First-principles data

amorphous gallium zinc oxide with an atomic Ga:Zn ratio of 2:1, O atom (bonded to 3 Ga and 1 Zn; 2.44 Å from the defect) at an O vacancy holding one H (charge -1; as H on metal; the missing O was bonded to 3 Ga; nearest metals Ga at 1.7 Å, Ga at 1.8 Å, Ga at 2.2 Å, Zn at 2.9 Å and Ga at 3.1 Å)
functional: r2SCAN
remark: such values missed their lab check; a learned potential made the glass; metals trap two of the electrons
¹⁷O NMR quadrupolar coupling parameter C_Q: -2.70 MHz
η (EFG): 0.47

a-InGaZnO (In:Ga:Zn = 1:2:1), O atom (bonded to 2 Ga and 1 Zn; to 3 Ga and 1 Zn without the defect; 2.79 Å from the defect) at an O vacancy with one H 3.9 Å away (charge -1; as H on metal; the missing O was bonded to 1 In and 2 Ga; the metals nearest to the vacant site are In at 1.4 Å, Ga at 1.7 Å, Zn at 2.2 Å, Ga at 2.8 Å and Zn at 3.6 Å)
functional: r2SCAN
remark: such values missed their lab check; a learned potential made the glass; metals trap two of the electrons, and in HSE06 such forms are almost never as stable as charge +1
¹⁷O NMR quadrupolar coupling parameter C_Q: 4.67 MHz
η (EFG): 0.36

amorphous gallium zinc oxide with an atomic Ga:Zn ratio of 1:1, O atom (bonded to 1 Ga and 2 Zn; to 2 Ga and 2 Zn without the defect; 2.97 Å from the defect) at an O vacancy (charge 0; the missing O was bonded to 2 Ga and 1 Zn; nearest metals Zn at 1.5 Å, Ga at 1.6 Å, Ga at 2.5 Å, Zn at 3.0 Å and Ga at 3.3 Å)
functional: LAK on r2SCAN geometries
remark: such values missed their lab check; a learned potential made the glass
¹⁷O NMR quadrupolar coupling parameter C_Q: -3.04 MHz

amorphous gallium zinc oxide with an atomic Ga:Zn ratio of 5:1, O atom (bonded to 2 Ga and 1 Zn; 3.23 Å from the defect) at an O vacancy holding two H (charge +2; as one H on metal and a hydroxyl; the missing O was bonded to 3 Ga; nearest metals Ga at 1.8 Å, Ga at 2.0 Å, Ga at 2.2 Å, Ga at 3.1 Å and Zn at 3.6 Å)
functional: r2SCAN
remark: such values missed their lab check; a learned potential made the glass
¹⁷O NMR quadrupolar coupling parameter C_Q: 4.34 MHz
η (EFG): 0.82

a-InGaZnO (In:Ga:Zn = 1:3:6), O atom (bonded to 2 Ga and 2 Zn; 2.59 Å from the defect) at an O vacancy with one H 4.0 Å away (charge -1; as H on metal; the missing O was bonded to 2 Ga and 2 Zn; the metals nearest to the vacant site are Ga at 1.3 Å, Zn at 1.8 Å, Zn at 2.0 Å, Zn at 3.1 Å and Ga at 3.6 Å)
functional: r2SCAN
remark: such values missed their lab check; a learned potential made the glass; metals trap two of the electrons, and in HSE06 such forms are almost never as stable as charge +1; includes a lasting rearrangement of the glass
¹⁷O NMR quadrupolar coupling parameter C_Q: 4.16 MHz
η (EFG): 0.47

amorphous In-Ga-Zn oxide (In:Ga:Zn = 1:4:1), O atom (bonded to 1 Ga and 2 Zn at 1.84 to 2.02 Å), defect-free, quenched sample 3
functional: r2SCAN
remark: such values missed their lab check; a learned potential made the glass
¹⁷O NMR quadrupolar coupling parameter C_Q: 3.36 MHz
η (EFG): 0.85

amorphous indium gallium oxide with an atomic In:Ga ratio of 1:2, O atom (bonded to 3 Ga at 1.84 to 1.96 Å), undefected host, quenched structure no. 6
functional: HSE06 on r2SCAN geometries
remark: such values missed their lab check; a learned potential made the glass
¹⁷O NMR quadrupolar coupling parameter C_Q: 6.25 MHz

amorphous In-Ga-Zn oxide (In:Ga:Zn = 4:1:1), O atom (bonded to 2 Ga and 1 Zn; to 2 Ga and 2 Zn without the defect; 3.73 Å from the defect) at interstitial H (charge -1; as H on metal; nearest metals In at 1.8 Å, In at 2.1 Å, Zn at 3.0 Å, In at 3.1 Å and In at 3.4 Å)
functional: HSE06 on r2SCAN geometries
remark: such values missed their lab check; a learned potential made the glass; usually not the lowest form at this charge
¹⁷O NMR quadrupolar coupling parameter C_Q: -4.60 MHz

a-InGaZnO (In:Ga:Zn = 2:3:1), O atom (bonded to 2 In and 2 Ga at 1.97 to 2.22 Å), undefected host, quenched structure no. 5
functional: r2SCAN
remark: such values missed their lab check; a learned potential made the glass
¹⁷O NMR quadrupolar coupling parameter C_Q: 2.60 MHz
η (EFG): 0.54

a-InGaZnO (In:Ga:Zn = 3:2:1), O atom (bonded to 2 In, 1 Ga and 1 Zn at 1.97 to 2.18 Å), undefected host, quenched structure no. 5
functional: r2SCAN
remark: such values missed their lab check; a learned potential made the glass
¹⁷O NMR quadrupolar coupling parameter C_Q: -2.19 MHz
η (EFG): 0.53

amorphous In-Zn oxide (In:Zn = 1:2), O atom (bonded to 2 In and 1 Zn; 3.33 Å from the defect) at interstitial H (charge -1; as a hydroxyl; nearest metals Zn at 2.5 Å, Zn at 2.6 Å, Zn at 2.7 Å, Zn at 2.8 Å and Zn at 2.9 Å)
functional: r2SCAN
remark: such values missed their lab check; a learned potential made the glass; it may ionize in a larger cell; metals trap two of the electrons, and in HSE06 such forms are almost never as stable as charge +1; includes a lasting rearrangement of the glass
¹⁷O NMR quadrupolar coupling parameter C_Q: 5.17 MHz
η (EFG): 0.77

amorphous indium gallium oxide with an atomic In:Ga ratio of 1:5, O atom (bonded to 3 Ga at 1.85 to 1.87 Å) (the higher in coupling of 2 such), undefected host, quenched structure no. 3
functional: HSE06 on r2SCAN geometries
remark: such values missed their lab check; a learned potential made the glass
¹⁷O NMR quadrupolar coupling parameter C_Q: 7.18 MHz

amorphous indium gallium oxide with an atomic In:Ga ratio of 3:1, O atom (bonded to 4 In; 3.64 Å from the defect) at an O vacancy holding one H (charge -1; as H on metal; the missing O was bonded to 3 In and 1 Ga; nearest metals In at 1.9 Å, In at 2.0 Å, Ga at 2.1 Å, In at 2.7 Å and Ga at 3.7 Å)
functional: LAK on r2SCAN geometries
remark: such values missed their lab check; a learned potential made the glass; it may ionize in a larger cell; metals trap two of the electrons, and in HSE06 such forms are almost never as stable as charge +1
¹⁷O NMR quadrupolar coupling parameter C_Q: -2.26 MHz

amorphous In-Zn oxide (In:Zn = 2:1), O atom (bonded to 2 In and 2 Zn at 1.88 to 2.24 Å), defect-free, quenched sample 7
functional: HSE06 on r2SCAN geometries
remark: such values missed their lab check; a learned potential made the glass
¹⁷O NMR quadrupolar coupling parameter C_Q: -1.30 MHz

amorphous In-Zn oxide (In:Zn = 5:1), O atom (bonded to 3 In and 1 Zn at 2.14 to 2.44 Å), defect-free, quenched sample 4
functional: r2SCAN
remark: such values missed their lab check; a learned potential made the glass
¹⁷O NMR quadrupolar coupling parameter C_Q: 3.56 MHz
η (EFG): 0.88

amorphous gallium zinc oxide with an atomic Ga:Zn ratio of 1:5, O atom (bonded to 1 Ga and 3 Zn; 3.05 Å from the defect) at an O vacancy (charge +2; the missing O was bonded to 1 Ga and 2 Zn; nearest metals Zn at 2.0 Å, Zn at 2.7 Å, Ga at 2.7 Å, Zn at 2.8 Å and Zn at 3.0 Å)
functional: HSE06 on r2SCAN geometries
remark: such values missed their lab check; a learned potential made the glass; includes a lasting rearrangement of the glass
¹⁷O NMR quadrupolar coupling parameter C_Q: 1.99 MHz

amorphous In-Ga-Zn oxide (In:Ga:Zn = 2:1:1), O atom (neighbours In at 2.07 Å (which has 5 O), In at 2.23 Å (6 O), In at 2.27 Å (6 O), In at 2.39 Å (5 O); 2.26 Å from the defect) at an O vacancy (charge +2; the missing O was bonded to 3 In and 1 Ga; nearest metals In at 2.2 Å, In at 2.3 Å, Ga at 2.4 Å, In at 2.5 Å and In at 3.3 Å)
functional: LAK on r2SCAN geometries
remark: such values missed their lab check; a learned potential made the glass
¹⁷O NMR quadrupolar coupling parameter C_Q: 2.33 MHz
η (EFG): 0.76

a-InGaZnO (In:Ga:Zn = 1:3:2), O atom (neighbours Ga at 1.93 Å (which has 3 O), Ga at 1.97 Å (4 O), Zn at 2.10 Å (5 O), In at 2.27 Å (5 O); 2.87 Å from the defect) at an O vacancy (charge 0; the missing O was bonded to 2 Ga and 1 Zn; nearest metals Ga at 1.5 Å, Ga at 1.5 Å, Zn at 2.0 Å, Ga at 2.9 Å and Zn at 3.5 Å)
functional: HSE06 on r2SCAN geometries
remark: such values missed their lab check; a learned potential made the glass
¹⁷O NMR quadrupolar coupling parameter C_Q: 2.55 MHz
η (EFG): 0.14

amorphous InGaZnO4 of low density (5.53 g/cm³), O atom (bonded to 1 Ga and 3 Zn; 2.66 Å from the defect) at interstitial H (charge +1; as a hydroxyl; nearest metals Ga at 2.3 Å, Zn at 2.4 Å, Zn at 2.5 Å, Zn at 2.5 Å and Ga at 2.9 Å)
functional: r2SCAN
remark: such values missed their lab check; a learned potential made the glass
¹⁷O NMR quadrupolar coupling parameter C_Q: 3.38 MHz
η (EFG): 0.42

a-InGaZnO (In:Ga:Zn = 2:1:2), O atom (bonded to 2 In and 2 Zn; 3.19 Å from the defect) at interstitial H (charge -1; as H on metal; nearest metals Zn at 1.6 Å, In at 1.9 Å, Ga at 3.4 Å, Zn at 3.5 Å and Zn at 3.5 Å)
functional: HSE06 on r2SCAN geometries
remark: such values missed their lab check; a learned potential made the glass; usually not the lowest form at this charge
¹⁷O NMR quadrupolar coupling parameter C_Q: 1.03 MHz

a-InGaZnO (In:Ga:Zn = 3:1:2), O atom (bonded to 3 In and 1 Zn; 2.77 Å from the defect) at an O vacancy (charge +2; the missing O was bonded to 4 In; nearest metals In at 2.3 Å, In at 2.4 Å, In at 2.5 Å, In at 2.6 Å and Ga at 3.5 Å)
functional: r2SCAN
remark: such values missed their lab check; a learned potential made the glass
¹⁷O NMR quadrupolar coupling parameter C_Q: 3.62 MHz
η (EFG): 0.66

amorphous In-Zn oxide (In:Zn = 1:1), O atom (bonded to 2 In and 2 Zn; 3.86 Å from the defect) at interstitial H (charge +1; as a hydroxyl; nearest metals Zn at 2.3 Å, Zn at 2.3 Å, Zn at 2.6 Å, In at 2.6 Å and In at 2.8 Å)
functional: LAK on r2SCAN geometries
remark: such values missed their lab check; a learned potential made the glass
¹⁷O NMR quadrupolar coupling parameter C_Q: -1.79 MHz

amorphous In-Ga oxide (In:Ga = 2:1), O atom (bonded to 2 In and 2 Ga at 1.90 to 2.45 Å), defect-free, quenched sample 6
functional: r2SCAN
remark: such values missed their lab check; a learned potential made the glass; the sign means little, as η is near 1
¹⁷O NMR quadrupolar coupling parameter C_Q: -2.44 MHz
η (EFG): 0.98

a-InGaZnO (In:Ga:Zn = 10:1:1), O atom (bonded to 4 In; 3.38 Å from the defect) at interstitial H (charge +1; as a hydroxyl; nearest metals In at 2.4 Å, In at 2.6 Å, In at 2.7 Å, In at 2.8 Å and In at 3.1 Å)
functional: LAK on r2SCAN geometries
remark: such values missed their lab check; a learned potential made the glass
¹⁷O NMR quadrupolar coupling parameter C_Q: -1.56 MHz

amorphous indium gallium oxide with an atomic In:Ga ratio of 1:1, O atom (bonded to 2 In and 1 Ga at 1.82 to 2.12 Å), undefected host, quenched structure no. 5
functional: HSE06 on r2SCAN geometries
remark: such values missed their lab check; a learned potential made the glass
¹⁷O NMR quadrupolar coupling parameter C_Q: 4.75 MHz

amorphous-phase In2O3, O atom (bonded to 4 In; 3.94 Å from the defect) at an O vacancy holding one H (charge +1; as H on metal; the missing O was bonded to 4 In; nearest metals In at 2.0 Å, In at 2.4 Å, In at 2.5 Å, In at 2.6 Å and In at 3.4 Å)
functional: HSE06 on r2SCAN geometries
remark: such values missed their lab check; a learned potential made the glass
¹⁷O NMR quadrupolar coupling parameter C_Q: -1.77 MHz

a-InGaZnO (In:Ga:Zn = 5:1:6), O atom (bonded to 1 In and 3 Zn; 2.89 Å from the defect) at an O vacancy holding one H (charge -1; as H on metal; the missing O was bonded to 1 In and 2 Zn; nearest metals Zn at 1.9 Å, Zn at 2.0 Å, In at 2.4 Å, In at 2.7 Å and Zn at 2.8 Å)
functional: LAK on r2SCAN geometries
remark: such values missed their lab check; a learned potential made the glass; metals trap two of the electrons, and in HSE06 such forms are almost never as stable as charge +1
¹⁷O NMR quadrupolar coupling parameter C_Q: -1.92 MHz

a-InGaZnO (In:Ga:Zn = 3:1:1), O atom (bonded to 2 In and 2 Zn; 2.36 Å from the defect) at an O vacancy holding one H (charge -1; as H on metal; the missing O was bonded to 2 In and 2 Zn; nearest metals Zn at 1.7 Å, In at 1.9 Å, Zn at 2.2 Å, In at 2.4 Å and Zn at 3.3 Å)
functional: LAK on r2SCAN geometries
remark: such values missed their lab check; a learned potential made the glass; it may ionize in a larger cell; metals trap two of the electrons, and in HSE06 such forms are almost never as stable as charge +1
¹⁷O NMR quadrupolar coupling parameter C_Q: 1.50 MHz

amorphous gallium zinc oxide with an atomic Ga:Zn ratio of 1:2, O atom (bonded to 3 Ga; 3.62 Å from the defect) at an O vacancy (charge +2; the missing O was bonded to 1 Ga and 2 Zn; nearest metals Zn at 2.0 Å, Ga at 2.0 Å, Zn at 2.2 Å, Ga at 3.2 Å and Zn at 3.2 Å)
functional: HSE06 on r2SCAN geometries
remark: such values missed their lab check; a learned potential made the glass; includes a lasting rearrangement of the glass
¹⁷O NMR quadrupolar coupling parameter C_Q: 5.49 MHz